First-principles data

The adsorbed product of the step O-H* + O-Zr(OH)3* → (O)2Zr(OH)2* + H2O (earlier: ZrCl4 binds at O-H and loses Cl as HCl, then H2O replaces the grafted group's Cl with OH, releasing HCl (three times)) on hydroxylated monoclinic HfO2(-111) surface (2.3 terminal OH/nm², 2.3 bridging OH/nm²) (surface coverage 0.76 nm⁻²) was studied in r2SCAN on r2SCAN+rVV10 geometries (remark: the product may have lower forms), where its change in vacuum level on adsorption (after minus before) equals -0.39 eV.
Within r2SCAN on r2SCAN+rVV10 geometries, reacted AlMe3 (split into C2H7AlO (with OH from the slab, with no bond to the surface) and CH3 (on Si)) on Si0.5Ge0.5(100), with OH on each dimer's Si and H on its Ge, on alternate sides of the row (coverage 0.82 per nm²) (remark: one random arrangement of the alloy; other products may be lower) is found to have a change in vacuum level on adsorption (after minus before) of 0.24 eV.